We ran optB88-vdW//rev-vdW-DF2 on atomic H adsorbed on Al-terminated Al3Ta(110) precovered with 4.3 C2H5 per nm² (1.4 nm² cell) (remark: the same calculation in rev-vdW-DF2 missed its lab check on clean surfaces) and found that its H2(g)-referenced formation energy is -0.36 eV and its ΔΔE_ads vs. clean surface (positive = weaker binding) is -0.41 eV.